[HSE06] strontium iron ruthenium oxide (Sr2FeRuO6) (space group No. 225): formation energy from the elements = -2.07 eV per atom
[optPBE-vdW] Ba2H2O2BrCl (space group No. 156), (1+1) SL: mean atomic volume = 23.2 A^3/atom
[r2SCAN] tetragonal molybdenum digermanide: electronic density of states near the Fermi level (within about 0.4 eV) = 0.203 states/eV per atom
[MS-B86bl] zinc hafnium tin oxide (Zn2HfSnO6) (space group No. 146), (1+1) SL: effective mass of electrons = 0.29 m_e
[PET-OMAD-S (machine-learned potential)] zirconium ruthenium germanide (ZrRu2Ge2) (space group No. 139): bulk modulus B_0 = 172 GPa
[r²SCAN-L] yttrium boride (Y5B) (space group No. 166): electronic density of states near the Fermi level (within about 0.4 eV) = 1.551 states/eV per atom
[PBEsol] ordered YSn0.5Ge0.5 (space group No. 12), (2+2) SL: electronic density of states near the Fermi level (within about 0.4 eV) = 0.525 states/eV per atom, arithmetic mean of the Voigt and Reuss shear moduli = 47.56 GPa, Young's modulus (Voigt–Reuss–Hill average) = 118.6 GPa, polycrystalline Poisson's ratio ν (Hill average) = 0.247, longitudinal sound velocity v_l (polycrystalline) = 4.735 km/s, speed of sound (shear waves, polycrystal) = 2.745 km/s
[r²SCAN+D3(BJ)] NbSeS (space group No. 12): formation energy from the elements = -1.10 eV per atom
[MGGAC] intermetallic MnFe3Co3Pt (space group No. 25), (1+1) SL: calculated energy band gap = 0.00 eV
[r2SCAN] intermetallic RuPtCuAl3 (space group No. 65), (1+1) SL: Pt–neighbour distance averaged over the 14 closest atoms = 2.791 Å
[r2SCAN] Ni2CaGeSi (space group No. 129): formation energy from the elements = -0.57 eV per atom
[r2SCAN] niobium molybdenum arsenide (NbMoAs2) (space group No. 44), (1+1) SL: formation energy from the elements = -0.53 eV per atom